Computed values

6-layer WS2 film, AbA–CaC–BcB–CaC–AbA–BcB stacked from the bottom, sites lettered from the bottom, anions in capitals
functional: r2SCAN+rVV10
remark: not checked against measurements
avg. ESP at layer 5 atoms minus avg. ESP at layer 4 atoms (bottom-up numbering): -55.3 mV
net electron transfer from layer 4 to the overlying layer 5: 1.69 ×10¹² cm⁻²
avg. ESP at layer 6 atoms minus avg. ESP at layer 5 atoms (bottom-up numbering): -60.4 mV
net electron transfer from layer 5 to the overlying layer 6: 1.70 ×10¹² cm⁻²